La/Mo co-doped tetragonal ZrO<sub>2</sub> (P42/nmc) with 12.5% La and 6.25% Mo on the cation sites (zero pressure, one Zr<sub>26</sub>La<sub>4</sub>Mo<sub>2</sub>O<sub>64</sub> SQS) was studied in HSE06 on r²SCAN+rVV10 geometries (remark: not checked against measurements; the tetragonal cell is distorted, and is tetragonal only on average), where its top of the occupied states relative to that of the polar Pca2_1 phase, anion-aligned equals -0.02 eV and its E<sub>CBM</sub> − E<sub>CBM</sub>(polar Pca21 phase), aligned at the anions equals 0.33 eV. non-polar orthorhombic Hf<sub>0.5</sub>Zr<sub>0.5</sub>O<sub>2</sub> (space group Pbcn) co-doped with 6.25 cat.% Mg and 12.5 cat.% Ta (zero pressure, one Hf<sub>13</sub>Zr<sub>13</sub>Ta<sub>4</sub>Mg<sub>2</sub>O<sub>64</sub> SQS) was studied in HSE06 on r²SCAN+rVV10 geometries (remark: not checked against measurements), where its top of the occupied states relative to that of the polar Pca2_1 phase, anion-aligned equals -0.20 eV and its E<sub>CBM</sub> − E<sub>CBM</sub>(polar Pca21 phase), aligned at the anions equals 0.11 eV. Within HSE06 on r²SCAN+rVV10 geometries, non-polar orthorhombic HfO<sub>2</sub> (space group Pbcn) co-doped with 3.12 cat.% Sc and 3.12 cat.% P (zero pressure, one Hf<sub>30</sub>ScPO<sub>64</sub> SQS) (remark: not checked against measurements) is found to have a top of the occupied states relative to that of the polar Pca2_1 phase, anion-aligned of -0.35 eV and an E<sub>CBM</sub> − E<sub>CBM</sub>(polar Pca21 phase), aligned at the anions of -0.02 eV. Within HSE06 on r²SCAN+rVV10 geometries, antipolar orthorhombic (Pbca) ZrO<sub>2</sub> co-doped with 6.25 cat.% Ba and 12.5 cat.% Nb (zero pressure, one Zr<sub>26</sub>Nb<sub>4</sub>Ba<sub>2</sub>O<sub>64</sub> SQS) (remark: not checked against measurements) is found to have a top of the occupied states relative to that of the polar Pca2_1 phase, anion-aligned of 0.03 eV and an E<sub>CBM</sub> − E<sub>CBM</sub>(polar Pca21 phase), aligned at the anions of -0.07 eV. Gd-doped tetragonal (P42/nmc) Hf<sub>0.75</sub>Zr<sub>0.25</sub>O<sub>2</sub> with Gd on 6.25% of cation sites and compensating vacancies on 1.56% of O sites (zero pressure, one Hf<sub>23</sub>Zr<sub>7</sub>Gd<sub>2</sub>O<sub>63</sub> SQS) was studied in HSE06 on r²SCAN+rVV10 geometries (remark: not checked against measurements; 4f levels left out), where its top of the occupied states relative to that of the polar Pca2_1 phase, anion-aligned equals -0.06 eV and its E<sub>CBM</sub> − E<sub>CBM</sub>(polar Pca21 phase), aligned at the anions equals 0.82 eV.